First-principles data

With HSE06, we obtain for tetragonal CaCu2GaSi (space group I4mm) (in the CaRh2GaSi lattice) an average DOS within approximately ±0.2 eV of the Fermi level of 0.322 states/eV per atom.

Calculations on trigonal HfMoS3Te (space group P3m1) with LDA yield an average DOS within approximately ±0.2 eV of the Fermi level of 0.656 states/eV per atom.

With EV93, we obtain for tetragonal CeFeGe3 (space group I4mm) (uniaxially strained by -2% along [001]) (remark: doubtful: the average over energy may be far from the value at the Fermi level itself, and can even change the other way) an average DOS within approximately ±0.2 eV of the Fermi level of 1.046 states/eV per atom.

With PBEsol, we obtain for orthorhombic dicobalt nitride (space group Pnnm) (+2.4% biaxial (001) strain at constant perpendicular cell length) an average DOS within approximately ±0.2 eV of the Fermi level of 0.918 states/eV per atom, an energy relative to the unstrained structure of 18.59 meV per atom and a mean biaxial stress (tension positive) of 13.17 GPa.

Calculations on rhombohedral Sc2AsO (space group R-3m) with r2SCAN yield an average DOS within approximately ±0.2 eV of the Fermi level of 0.413 states/eV per atom, a mean Fermi speed of 4.553 10⁵ m/s, a direction-averaged Drude plasma frequency of 4.058 eV, a free-carrier plasma energy in the ab plane of 3.893 eV, a Drude plasma energy ħω_p along the c axis of 4.368 eV and a ρ_0λ averaged over transport directions of 14.43 10⁻¹⁶ Ω m².

With LDA, we obtain for rhombohedral InGa4P4Sb (space group R3m) an average DOS within approximately ±0.2 eV of the Fermi level of 0.142 states/eV per atom.

Calculations on Ti3Os (space group Immm) with SCAN+rVV10 yield an average DOS within approximately ±0.2 eV of the Fermi level of 1.008 states/eV per atom and a mean Fermi speed of 2.801 10⁵ m/s.

Calculations on orthorhombic Ti2WSi6 (space group C222) with N12-SX yield an average DOS within approximately ±0.2 eV of the Fermi level of 0.198 states/eV per atom.

With OFR2, we obtain for trigonal Li2ZrP2 (space group P-3m1) an average DOS within approximately ±0.2 eV of the Fermi level of 0.077 states/eV per atom.

With r2SCAN+rVV10, we obtain for tetragonal PdNiGe (space group P4/nmm) (+1% strain along the [001] axis, no transverse cell relaxation) an average DOS within approximately ±0.2 eV of the Fermi level of 0.164 states/eV per atom, an energy relative to the unstrained structure of 1.314 meV per atom and an applied uniaxial stress (σ > 0 for tension) of 3.046 GPa.

Calculations on MgB (space group R-3m) with TPSS yield an average DOS within approximately ±0.2 eV of the Fermi level of 0.227 states/eV per atom and a mean Fermi speed of 7.071 10⁵ m/s.

With r2SCAN+SOC, we obtain for tetragonal Ta4N3 (space group I4/mmm) (uniaxially strained by +2.4% along [001]) an average DOS within approximately ±0.2 eV of the Fermi level of 0.265 states/eV per atom, an energy relative to the unstrained structure of 10.64 meV per atom and an applied uniaxial stress (σ > 0 for tension) of 11.47 GPa.

With HSE06, we obtain for cubic ScRhPtZn (space group F-43m) an average DOS within approximately ±0.2 eV of the Fermi level of 0.332 states/eV per atom and a mean Fermi speed of 4.545 10⁵ m/s.

With PBEsol, we obtain for cubic HfTi3CN3 (space group Pm-3m) an average DOS within approximately ±0.2 eV of the Fermi level of 0.339 states/eV per atom, a modulus of rigidity (Hill average) of 204.2 GPa, a VRH-averaged elastic modulus E of 494.9 GPa, an elastic stiffness coefficient c11 of 638.2 GPa, an elastic stiffness coefficient c12 of 110.3 GPa and an elastic stiffness coefficient c44 of 171.9 GPa.

With LDA, we obtain for cubic NiAlGe (space group F-43m) an average DOS within approximately ±0.2 eV of the Fermi level of 0.332 states/eV per atom and a mean Fermi speed of 9.138 10⁵ m/s.

Calculations on tetragonal Zr2Bi (space group I4/mmm) (in the Ti2Bi lattice) with rMS-RPBEl yield an average DOS within approximately ±0.2 eV of the Fermi level of 0.747 states/eV per atom.